Task: estimate the hybrid DFT (HSE06) result for MoPd$_{4}$ (#87).
Answer: formation energy -0.12 eV/atom

Q: What does r2SCAN+rVV10 give for Ni2CuIn (P4/mmm)?
A: The formation energy is -0.06 eV/atom.

Q: What does DFT (r2SCAN) give for α-lithium metaaluminate?
A: The formation energy is -3.04 eV/atom.
Experimentally, LiAlO2 (phase not stated) has a formation enthalpy of -1190 kJ/mol (298 K).

Task: estimate the DFT (r2SCAN) result for Nb4CN3 (P2/m).
Answer: formation energy -1.15 eV/atom